compound; system; theory; remark; ETS − EIS, with the adsorbed reactant as initial state [eV]
splitting of chemisorbed HF into fluorine and hydrogen adatoms on Mo(110) pre-covered by fluorine at 7.1 atoms/nm²; surface cell area 1.12 nm²; r²SCAN+rVV10//rev-vdW-DF2; "the same calculation in rev-vdW-DF2 missed its lab check on clean surfaces' barriers; the layer rearranges into a higher form than its reference, and a lower one may exist; an adsorbed state may be short-lived"; 0.53
reaction Ru(cymene)(chd)* → Ru(chd)* + cymene* on Ru(0001) precovered with 10.1 H per nm²; 1.59 nm² cell, chd: 1,3-cyclohexadiene, cymene: p-cymene; r²SCAN+rVV10//rev-vdW-DF2; "the same calculation in rev-vdW-DF2 missed its lab check on clean surfaces' barriers; the search may have missed a lower arrangement of the layer; the path may rise further; only an estimate, as no saddle converged"; 1.01
the reaction cyclo[C(C)CCHCHCH]* → CCHCHCHCC* on Ir(111); -; optB88-vdW//rev-vdW-DF2; the same calculation in rev-vdW-DF2 missed its lab check; 0.93
O elimination from cyclo[C(CH2CH3)(O)CHCHCHCH]* to give (EtCp)* + O* on Rh(111); -; rev-vdW-DF2; this method missed its lab check; 0.39